Computed values

We ran DFT-r2SCAN on monoclinic ordered BeCdZn0.5Hg0.5S3 (Cm) (+1.5% shear strain between [100] and [010]) (remark: without LO-TO splitting) and found that its highest zone-center phonon frequency is 604 cm⁻¹.
When rhombohedral GeBi2Se4 (R-3m) (at 1.5 GPa) is calculated with GFN1-xTB (tight binding) (remark: without LO-TO splitting), the highest zone-center phonon frequency is 214 cm⁻¹.